Compound	Space group	Theory	Result	measured
InPS₄	Pc, No. 7	r²SCAN+rVV10	hydrostatic piezoelectric coefficient d_h 1.0 pC/N; max. piezoelectric shear coefficient d_shear 20.3 pC/N; max. thickness-shear k² 5.9 %	-
tetragonal ZrOS	P4/nmm	r²SCAN, of the electrons alone, at long wavelengths	refractive index (RI) 3.038; n_max − n_min 0.084	-
CaIrO3-type Al₂O₃	-	r²SCAN+rVV10	ΔH_f -3.08 eV atom⁻¹	Al2O3 (corundum, R-3c): formation enthalpy = -1670 kJ/mol (293 K)
monoclinic InSe	-	r²SCAN+rVV10	D_calc 6.04 g/cc; formation energy with respect to competing phases 14 meV per atom; cohesion energy 3.31 eV atom⁻¹	InSe (rhombohedral, R3m): density = 5.59 g/cm³
HfTaB4	P6/mmm	r2SCAN	ΔH_f -0.89 eV atom⁻¹	-
LiBe2BS4	Pmn21	PBEsol	average volume per atom 14.4 A^3/atom	-
KInI₂Br₂	Cc, No. 9	r²SCAN+rVV10	D_calc 3.84 g/cc; formation energy with respect to competing phases 17 meV per atom; cohesion energy 2.73 eV atom⁻¹	-
LuPd2B2C	I4/mmm	r2SCAN	average volume per atom 12.4 A^3/atom	-
YbMg₄Cu	P6̄2m, No. 189	r2SCAN	D_calc 4.18 g/cc; formation energy with respect to competing phases 25 meV per atom; cohesion energy 2.21 eV atom⁻¹; total DOS at the Fermi energy 0.68 per eV per atom	-
(CF4)(ClF)	R3m	r²SCAN+rVV10	D_calc 2.19 g/cc; formation energy with respect to competing phases 56 meV per atom; cohesion energy 3.45 eV atom⁻¹	-
CrBr2	P42/mnm	LDA	TDDFT absorption depth at 30.4 nm 99.8 nm; TDDFT absorption depth at 58.4 nm 14.1 nm; TD-DFT reflectivity R at λ = 30.4 nm 0.23 %; TD-DFT reflectivity R at λ = 58.4 nm 6.0 %; optical penetration depth at 30.4 nm divided by that at 58.4 nm 7.1	-
Na₂Zn	Pnma, No. 62	r²SCAN+rVV10	average volume per atom 28.4 A^3/atom	-
YAgS2	R-3m	r2SCAN	D_calc 5.05 g/cc; cohesion energy 4.75 eV atom⁻¹	-
Rb₂PtCl₆	Fm3̄m, No. 225	r²SCAN+rVV10	D_calc 4.06 g/cc; formation energy with respect to competing phases -184 meV per atom; cohesion energy 3.29 eV atom⁻¹	density = 3.94 g/cm³ (cubic, 291 K)
CuNbOCl₄	P1, No. 1	r²SCAN+rVV10	magnetic moment 0.00 μB per atom	-
Cd₅Se₄I₂	P4̄m2, No. 115	optB86b-vdW	ΔH_f -0.56 eV atom⁻¹	-
fergusonite SmNbO₄	-	PBEsol, at 300 K with vibrations	atomic volume at room temperature with phonon contributions (PBEsol) 12.85 A^3/atom	-
SbF3	P21/m	r²SCAN+D3	magnetic moment 0.00 μB per atom	-
AgAlTe₂	P4̄m2, No. 115	r²SCAN+rVV10	highest hole effective mass in any crystal direction 0.60 mₑ; splitting between the top two valence bands at the VBM 0.00 eV; closest approach in energy of the next band to the lowest conduction band in the vicinity of the CBM 0.78 eV; minimum energy spacing between the highest and second-highest valence bands near the band edge 0.00 eV	-
Ba₃Nb₂O₇	I4/mmm, No. 139	PBEsol	average volume per atom 14.8 A^3/atom	-
Cs₂CoO₃	Cmcm, No. 63	r²SCAN+U	average volume per atom 22.4 A^3/atom	-
PtSe2	Fd-3m	r2SCAN	calculated energy band gap 0.98 eV	PtSe2 (1T, P-3m1): band gap = 0.62 eV (film, bilayer, scanning tunneling spectroscopy)
KNaZn₂P₂	Pmma, No. 51	rev-vdW-DF2	average volume per atom 22.3 A^3/atom	-
ThCN	C2/m	r²SCAN+rVV10	magnetic moment 0.00 μB per atom	-